the gas-phase dissociation TiF(OH)3 → Ti(OH)3 + F; B2GP-PLYP-D3(BJ)//ωB97X-D3(BJ) (remark: not checked against measurements); bond dissociation energy at 0 K: 5.80 eV
dissociation of GeOI2 into GeOI and I in the gas phase; ωB97M-V//ωB97X-D3(BJ) (remark: not checked against measurements); bond dissociation energy at 0 K: 1.92 eV